DFT results

- hydroxylated α-Al2O3(0001), with 15.3 bridging OH per nm², reaction O-H* + O-Zr(NMe2)3* → (O)2Zr(NMe2)2* + HNMe2 (later ligand exchange; following O-H* + Zr(NMe2)4 → O-Zr(NMe2)3* + HNMe2; the grafted Zr is bonded to one O and two OH of the surface), 1.37 nm² cell: HSE06-D3(BJ)//r²SCAN+rVV10 (remark: r2SCAN+rVV10 missed its lab check on barriers) forward reaction barrier, E_a,fwd 0.16 eV, activation energy of the reverse reaction starting from the adsorbed products 0.24 eV, overall activation energy, largest rise from any state to a later one, with desorption included 0.77 eV
- clean copper (111) surface, reaction SiH2I2 → SiHI2* + H*, A = 0.88 nm², P = 10 Pa: transition-state theory on r²SCAN+rVV10 (remark: this method missed its lab check on sticking probabilities; assumes that the H is carried off; the adsorbed molecule has a nearly broken bond; with estimated vibrations) log10(r_net / s⁻¹) per site at 150 °C, competing reactions neglected -1.3, log10(r_net / s⁻¹) per site at 250 °C, competing reactions neglected 1.5, log10(r_net / s⁻¹) per site at 350 °C, competing reactions neglected 3.3, log10(r_net / s⁻¹) per site at 450 °C, competing reactions neglected 4.0
- ZrSi (space group Cmcm), jump of one host Zr atom into a neighboring Zr vacancy, 3.44 Å jump with fractional vector 0, 0.29, -0.5: LAK + a wind-force scattering model (remark: the same calculation in r2SCAN missed its lab check; the calculated sign isn't robust; its sign is often wrong in transition metals) wind effective charge–resistivity product K for current along the hop direction (negative if the atom is pushed with the electrons) 4 μΩ·cm
- amorphous Ga-Zn-O with Ga:Zn = 1:2, Ga atom (bonded to 4 O; 3.69 Å from the defect) at an O vacancy holding one H (charge -1; as H on metal; the missing O was bonded to 2 Ga and 1 Zn; nearest metals Ga at 1.6 Å, Ga at 1.7 Å, Zn at 2.1 Å, Zn at 2.6 Å and Zn at 3.5 Å): LAK on r²SCAN geometries (remark: such values missed their lab check; a learned potential made the glass; metals trap two of the electrons, and in HSE06 such forms are almost never as stable as charge +1) C_Q (e²qQ/h) of ⁷¹Ga 20.0 MHz
- α-cristobalite SiO2(101) terminated by 4.9 non-geminal single silanol groups per nm², reaction O-GaMe2* + O3 → O-GaMe(CH2-OOOH)* (oxidant's insertion; following O-H* + GaMe3 → O-GaMe2* + CH4; the grafted Ga is bonded to one O and one OH of the surface), 1.63 nm² surface cell: rev-vdW-DF2//r²SCAN+rVV10 (remark: not checked against measurements; an electron probably moves on adsorption; the surface has already gained unpaired spins) adsorption energy before reaction (negative if bound) -0.28 eV
- SiI3OCH(CH3)2 on (131)-oriented C54 TiSi2 with a mixed Si/Ti terminating layer (crystal axes chosen so that a < b < c): detailed balance with unit sticking on r²SCAN+rVV10//rev-vdW-DF2 (remark: the same calculation in rev-vdW-DF2 missed its lab check on binding energies; an adsorbate has partly split; some starts fell apart, so it may be short-lived) log10(k_des/s⁻¹) at 200 °C -10.9, log10(k_des/s⁻¹) at 300 °C -5.8, log10(k_des/s⁻¹) at 400 °C -2.3
- gaseous InH(OH2)⁻, doublet, in loosely held pieces, anion of: aquahydridoindium: ωB97X-D3(BJ) stockholder (Hirshfeld) charge on In -0.56 e, integrated spin density on the In atom (Hirshfeld partitioning) 0.90
- monoclinic HfO2 (space group P2_1/c), lithium at an interstitial site, defects of charge +1 at 1×10²⁰ cm⁻³, no scattering by free electrons or holes, mean over crystal directions: r²SCAN + T-matrix and Boltzmann transport (remark: this method missed its lab check on dopants that give free carriers; the defect's scattering is probably a little low; the host's anharmonic force constants fit less well than usual) reduction in lattice thermal conductivity at 300 K 8.5 %, extra thermal resistivity at T = 300 K 7.1 m K/kW
- clean molybdenum (110) surface, reaction Mo(cht)(CO)3 → Mo(cht)(CO)2* + CO* (Mo(cht)(CO)3 = tricarbonyl(cycloheptatriene)molybdenum) at a full inhibitor layer of butylphosphonic acid (bound by BuPO3H2 → PC4H10O3* + ½ H2; 5.9 per nm²), 1.54 nm² supercell: optB88-vdW//r²SCAN+rVV10 (remark: not checked against measurements; a structure isn't fully relaxed; a surface atom is drawn up, over an unknown barrier; from a constrained structure, not a true saddle) ΔE_TS (vs. separated reactants) 5.18 eV, activation energy E_a referenced to the adsorbed state 5.81 eV, ΔE_TS, inhibited minus uninhibited surface, each at its best site 9.82 eV
- CF2 on Si(100)-(2×1) bearing an OH–H pair on every dimer in the same-side (non-alternating) arrangement along the row, molecularly adsorbed at 0.85 per nm²: r²SCAN+rVV10 (remark: at best metastable, as a reacted form is lower in r2SCAN+rVV10) net Bader charge of the adsorbate 0.01 e, vacuum-level change caused by the adsorbate -0.06 eV
- the gas-phase reaction Al(CH3)3 → Al(CH2)(CH3) + CH4: RPBE//PBE0-D3(BJ) (remark: the same calculation in ωB97M-V missed its lab check on main-group barriers) enthalpy of activation at 298 K for a single step 290.8 kJ mol⁻¹
- hexagonal GaN, iron incorporated on the gallium sublattice, net spin moment: 5 μB for charge 0, 4 μB for charge -1: HISS (remark: this level is far from its measurements; such values missed their lab check) E_em for electron capture at q = 0 (vertical, if radiative) 0.69 eV, Franck-Condon photoionization energy for electron release from charge -1 1.92 eV, vertical photoluminescence energy for hole capture at charge -1 2.14 eV, E_abs for hole photoemission to the valence band from q = 0 (vertical) 3.37 eV
- the aqueous cleavage of the Ge-Si bond of Ge(SiH3)2(OH)-SiH3 (a cluster model of SiGe) by OH⁻, 3 further explicit waters, etchant at 1 mol/L, direct path with no adduct: r²SCAN-D4/SMD//B3LYP-D4 (remark: this method missed its lab check) free energy of the pre-reaction complex with respect to the isolated reactants at 25 °C 0.8 kJ mol⁻¹, intermediate free energy referenced to the free reactants (bond broken, entering group bonded to the centre, 25 °C) 78.8 kJ mol⁻¹, ΔG‡(TS2, H transfer) measured from the separated reactants at 25 °C 74.0 kJ mol⁻¹, Gibbs free energy of the product complex relative to the separated reactants at 25 °C 5.5 kJ mol⁻¹
- self-trapped holes (a peroxide at charge +2) in amorphous In-Ga-Zn oxide (In:Ga:Zn = 2:1:2), on atoms within a few Å of an O site at the top of the valence band, originally bonded to Zn at 1.91 Å, Zn at 1.95 Å, In at 2.04 Å, Zn at 2.22 Å, Fermi level at the conduction band minimum, against the perfect film: HISS (remark: a learned potential made the glass; not checked against measurements, and a related check on crystals missed; a single hole may be bound too weakly; one site in one model) energy of formation for charge state +1 2.45 eV
- a-InGaZnO4 at a low density of 5.24 g/cm³, O atom (bonded to 1 In and 2 Ga; 2.97 Å from the defect) at an O vacancy holding two H (charge +2; as one H on metal and a hydroxyl; the missing O was bonded to 2 Ga and 1 Zn; nearest metals Ga at 1.7 Å, Ga at 1.9 Å, In at 4.0 Å, Ga at 4.0 Å and Zn at 4.2 Å): DFT-r2SCAN (remark: not checked against measurements; a learned potential made the glass; without the cell's charged background, about 0.2 eV higher per unit of positive charge; with the core hole its sign may differ) initial-state O 1s core-level binding energy shift relative to the O average in the defect-free film 0.24 eV, initial-state ΔBE(O 1s) vs. the same atom without the defect 0.29 eV
- initially clean Ir(111) after adsorption of 3.9 N atoms per nm², removal of one surface atom as Ir(g), 0.76 nm² surface cell: RPBE//r²SCAN+rVV10 (remark: not checked against measurements; an upper bound) E_rem, lowest value among the sites found, any ligands sourced from the surface 7.39 eV
- SiH3SiH2SiH2* on the Ni-terminated δ-Ni2Si(100) surface (axes b < a < c): rev-vdW-DF2 (remark: an adsorbate has partly split) net Bader charge of the adsorbate 0.34 e, ΔWF on adsorption, 1.05 nm² per adsorbate -0.05 eV, upper end of the adsorbate's harmonic vibrational spectrum 2137 1/cm
- junction of (001)-oriented rock-salt TiC with (111)-oriented face-centered cubic iridium, layers listed bottom to top, 11:16 commensurate supercell, up to 1% strain, close-packed directions misaligned by 4° between successive crystals: LAK + Landauer transport (remark: the same calculation in r2SCAN missed its lab check on sharp joins of pure metals; an idealized interface) specific resistance 3.32 fΩ m², average reflection probability for electrons incident from the lower TiC 37.8 %, mean electron reflection probability for incidence from the upper Ir 89.6 %, Landauer conductance divided by cross-sectional area 0.1918 ×10¹⁵ S/m²
- F on O's site in amorphous In-Ga-Zn oxide (In:Ga:Zn = 3:1:2), charge -1, as a fluoride ion, with two electrons trapped near it, with F bonded to In at 2.16 Å, In at 2.26 Å, In at 2.39 Å: DFT-r2SCAN (remark: a learned potential made the glass; in a larger cell the conduction band may take its electrons) ω_max of the defect (harmonic, host fixed) 348 1/cm, atoms-in-molecules (AIM) charge on that fluorine atom -0.81 e
- the gas-phase reaction SiH3Et → SiH4 + C2H4: PBE0-D3(BJ) (remark: not checked against measurements) enthalpy of reaction at 298 K 137.8 kJ mol⁻¹, reaction entropy at a temperature of 298 K and a pressure of 1 bar 126 J/(mol K)
- reaction Ru(EtCp)2(g) + 4 chd(g) → Ru(s) + 19/3 C6H6(g) + 6 H2(g), chd: 1,3-cyclohexadiene: optB88-vdW//rev-vdW-DF2 (remark: this method missed its lab check, putting depositions too far uphill) electronic energy change of the reaction, ΔE -0.36 eV, free energy change of the reaction at 200 °C, 1 bar of each gas -5.84 eV, free energy change of the reaction at 300 °C, 1 bar of each gas -6.72 eV, free energy change of the reaction at 400 °C, 1 bar of each gas -7.62 eV
- clean TiN (100) facet, MoO2Cl2 adsorbed on a full inhibitor layer of butylphosphonic acid (bound by BuPO3H2 → PC4H10O3* + ½ H2; 5.6 per nm²), less one molecule per cell,, A = 1.78 nm², P = 10 Pa: transition-state theory on r²SCAN+rVV10 (remark: not checked against measurements; the adsorbed precursor is ionized, so this holds only at about one per cell; with estimated vibrations) log10 of the equilibrium site occupancy (fraction of sites) by the intact molecule at 400 °C, neglecting reactions -7.4
- interstitial O at the Σ3 (112)[1-10] symmetric tilt grain boundary in CsCl-type RuAl, one solute atom per 0.87 nm²: DFT-PBEsol (remark: not checked against measurements) energy of the solute at its most stable segregation site minus that at an interstitial site in bulk RuAl -0.58 eV
- β-Si3N4(0001) with 6.0 F and 6.0 NH per nm², recoil ejection of H from the surface, 5.455 eV primary knock-on atom H, 0.45 Å deeper than the outermost atom, 1 H–N bond to the slab, directed along the normal toward vacuum, 1.50 nm² cell, 0 K, one simulation: r²SCAN molecular dynamics m(H) within the atomic spheres at t = 1.8 fs 0.00 Bohr magnetons, m(H) within the atomic spheres at t = 4.46 fs 0.23 Bohr magnetons, m(H) within the atomic spheres at t = 10.15 fs 0.35 Bohr magnetons, m(H) within the atomic spheres at t = 16.85 fs 0.38 Bohr magnetons, m(H) within the atomic spheres at t = 24.91 fs 0.38 Bohr magnetons, m(H) within the atomic spheres at t = 33.11 fs 0.38 Bohr magnetons